Compound	Symmetry	System	Theory	Remark	F 1s BE shift referenced to the fluorine-on-oxygen defect with charge +1 [eV]
cubic Y2O3	Ia-3	(Ca_Y + F_O) complex, charge 0, on the Y site with 6 O at 2.28 Å, atom: F with 3 Y at 2.33 to 2.46 Å, 1 Ca at 2.43 Å and 4 O at 2.86 to 2.99 Å, part of the defect	HSE06 ΔSCF on r2SCAN geometries	such values missed their lab check, which had only other elements	-0.47